[r2SCAN] Mg₃Hf₃NiPd₅ in Cmm2, orthorhombic, at 16 GPa (remark: without LO-TO splitting): highest optical phonon frequency at Γ = 332 1/cm
[r2SCAN] ordered In₀.₂Al₀.₈As₀.₂Sb₀.₈ in R3m, rhombohedral (remark: without LO-TO splitting): highest optical phonon frequency at Γ = 359 1/cm